{"formula": "BaAs2Te2Se6", "sg": "P-1", "case": "(110) surface, 4.3 Å film", "xc": "HSE06", "theoretical band gap [eV]": 1.84}
{"formula": "Pt5Ni4(001) surface", "sg": "C2/m, No. 12", "case": "7.6 Å thick", "xc": "mBEEF", "theoretical band gap [eV]": 0.00}
{"formula": "Cu4Zn3Al2(10-10) surface", "sg": "P-3m1, No. 164", "case": "10.8 Å thick", "xc": "r²SCAN+rVV10", "work function Φ [eV]": 4.59}
{"formula": "Sr3Al2Sn2(100) surface", "sg": "Immm, No. 71", "case": "4.5 Å thick", "xc": "r2SCAN", "work function Φ [eV]": 2.86}